At the r2SCAN+rVV10 level, BaCl4Zn [Pnna] shows an E_f of -2.23 eV/atom.
According to r2SCAN, ClK2O7 [Pmn2_1] has an E_f of -0.69 eV/atom.
According to r2SCAN+rVV10, Cs3Zn4Sb5O18 [C2/m] has an E_f of -1.68 eV/atom.
According to PBE, C2Na2Pt [P-3m1] has an E_f of -0.06 eV/atom.
At the r2SCAN+rVV10 level, O6ReV [Pc] shows an E_f of -2.02 eV/atom.
According to r2SCAN+U, iron(II) oxide [R-3m] has an E_f of -1.29 eV/atom. When FeO (wuestite, Fm-3m) is measured, the formation enthalpy is -272.04 kJ/mol (298.15 K).
According to r2SCAN+rVV10, Cs2CuF4 [P21/c] has an E_f of -2.52 eV/atom.
According to r2SCAN, cubic Laves phase Al2Ho has an E_f of -0.58 eV/atom.
According to rVV10, CuP2ScSe6 [R3] has an E_f of -0.46 eV/atom.
According to r2SCAN, Gd3Ir2RhSn3 [P-62m] has an E_f of -0.89 eV/atom.
At the r2SCAN+rVV10 level, Cl2CsIn [R-3m] shows an E_f of -1.60 eV/atom.
At the r2SCAN+rVV10 level, K2O12Se4Zn3 [C2/c] shows an E_f of -1.36 eV/atom.
At the r2SCAN level, Al3Mn8Zn5 [I4/mmm] shows an E_f of -0.15 eV/atom.
At the PBE level, cesium iodide [Imma] shows an E_f of -1.46 eV/atom. In the lab, CsI (B2, Pm-3m) shows a formation enthalpy of -336.7 kJ/mol (298 K).
According to r2SCAN, Co2MgSi3Zr2 [Cmcm] has an E_f of -0.66 eV/atom.
According to r2SCAN, boron phosphate [C222_1] has an E_f of -2.46 eV/atom.